{"formula": "cubic MnSr2TeO6", "sg": "#225", "xc": "DFT (PBEsol)", "remark": "not the ground state", "incompressibility [GPa]": 140}
{"formula": "tetragonal RuW2Ta3", "sg": "#123", "xc": "SevenNet-l3i5 (machine-learned potential)", "incompressibility [GPa]": 236}
{"formula": "orthorhombic NaK3Cs2H4Br2", "sg": "#38", "xc": "DFT (PBEsol)", "incompressibility [GPa]": 12}
{"formula": "orthorhombic Nb2Ta2CN", "sg": "#44", "xc": "DFT (PBEsol)", "incompressibility [GPa]": 229}
{"formula": "tetragonal AuAgRh2Hf8", "sg": "#139", "xc": "MACE-MPA-0 (machine-learned potential)", "incompressibility [GPa]": 151}
{"formula": "rhombohedral Pd2LaMg", "sg": "#166", "xc": "DFT (PBEsol)", "incompressibility [GPa]": 76}
{"formula": "CdZn5S5Se", "sg": "P3m1", "xc": "PET-OMAD-S (machine-learned potential)", "incompressibility [GPa]": 70}
{"formula": "orthorhombic ZnMg4S4Te", "sg": "#44", "xc": "DFT (PBEsol)", "incompressibility [GPa]": 55}
{"formula": "Zr4S7Te", "sg": "R3m", "xc": "hybrid DFT (HSE06)", "incompressibility [GPa]": 42}
{"formula": "Zn2Hg2Se3Te", "sg": "P3m1", "xc": "SevenNet-l3i5 (machine-learned potential)", "incompressibility [GPa]": 44}
{"formula": "hexagonal AlZnMg", "sg": "#189", "xc": "PET-OMAD-S (machine-learned potential)", "incompressibility [GPa]": 61}
{"formula": "rhombohedral SnMg2SiO6", "sg": "#146", "xc": "DFT (PBEsol)", "incompressibility [GPa]": 168}
{"formula": "orthorhombic InTi3N", "sg": "#65", "xc": "DFT (PBEsol)", "incompressibility [GPa]": 139}
{"formula": "orthorhombic Ni2YLa2", "sg": "#65", "xc": "hybrid DFT (HSE06)", "incompressibility [GPa]": 53}
{"formula": "orthorhombic BiGa2SbO8", "sg": "#65", "xc": "SevenNet-0 (machine-learned potential)", "incompressibility [GPa]": 150}
{"formula": "tetragonal Zn4Ag3Pt", "sg": "#123", "xc": "DFT (PBEsol)", "incompressibility [GPa]": 129}
{"formula": "tetragonal PtLaAs", "sg": "#109", "xc": "DFT (PBEsol)", "incompressibility [GPa]": 118}
{"formula": "AgCuAl4", "sg": "P4/mmm", "xc": "DFT (PBEsol)", "incompressibility [GPa]": 97}
{"formula": "trigonal NbTa4MoC6", "sg": "#156", "xc": "PET-MAD-S 1.6 (machine-learned potential)", "incompressibility [GPa]": 261}
{"formula": "hexagonal NbTi2C2Si", "sg": "#187", "xc": "DFT (PBEsol)", "incompressibility [GPa]": 212}
{"formula": "AuZn2AlTe4", "sg": "I-42m", "xc": "DFT (PBEsol)", "incompressibility [GPa]": 53}
{"formula": "trigonal Pt2SrBaAs2", "sg": "#164", "xc": "MACE-MPA-0 (machine-learned potential)", "incompressibility [GPa]": 70}
{"formula": "InTlAl3Sb5", "sg": "Imm2", "xc": "DFT (PBEsol)", "incompressibility [GPa]": 48}
{"formula": "orthorhombic PbGe2Si5", "sg": "#25", "xc": "DFT (PBEsol)", "incompressibility [GPa]": 73}
{"formula": "tetragonal Ni2PtTi", "sg": "#123", "xc": "DFT (PBEsol)", "incompressibility [GPa]": 233}
{"formula": "rhombohedral In4TeSeS2", "sg": "#160", "xc": "PET-MAD-S 1.6+D3(BJ) (machine-learned potential)", "incompressibility [GPa]": 30}
{"formula": "tetragonal PtLaAg", "sg": "#129", "xc": "MACE-MPA-0 (machine-learned potential)", "incompressibility [GPa]": 77}
{"formula": "AgIn2", "sg": "Fm-3m", "xc": "DFT (r2SCAN)", "incompressibility [GPa]": 54}
{"formula": "half-Heusler LiZnAs", "sg": "F-43m", "xc": "DFT (PBEsol)", "incompressibility [GPa]": 60}
{"formula": "tetragonal Na2RbSbO4", "sg": "#121", "xc": "MACE-MPA-0+D3(BJ) (machine-learned potential)", "incompressibility [GPa]": 44}
{"formula": "tetragonal Pb3BaO4", "sg": "#107", "xc": "MACE-MPA-0 (machine-learned potential)", "remark": "doubtful: the cell is unstable against strain in DFT", "incompressibility [GPa]": 29}
{"formula": "monoclinic HfWSi2", "sg": "#11", "xc": "PET-OMat-S (machine-learned potential)", "incompressibility [GPa]": 183}